Simulation summary

ordered Ga0.75Al0.25P [No. 215], sulfur substituting for phosphorus, ordered alloy, elemental reference states for all atomic chemical potentials; DFT-HSE06 (remark: not checked against measurements); defect formation energy at mid-gap -0.20 eV; stable charge state q at midgap EF 1 e; defect formation energy of the +1 charge state for EF at the valence band edge -1.35 eV
Al7BN8 [Cm], Nb on B's site, an ordered alloy, with the pure elements as reservoirs; DFT-HSE06 (remark: a hybrid suits this metal reservoir poorly; not checked against measurements); defect formation energy at mid-gap -0.09 eV; stable charge state q at midgap EF 1 e; defect formation energy of the +2 charge state for EF at the valence band edge -5.01 eV; defect formation energy of the +1 charge state for EF at the valence band edge -2.61 eV; defect formation energy of the 0 charge state for EF at the valence band edge 0.47 eV; defect formation energy of the -1 charge state for EF at the valence band edge 5.04 eV
ordered Hf0.5Zr0.5O2 [No. 2], calcium substituting for zirconium, ordered alloy, elemental reference states for all atomic chemical potentials; r2SCAN with HSE06 band edges (remark: not checked against measurements); defect formation energy at mid-gap 3.61 eV; stable charge state q at midgap EF -2 e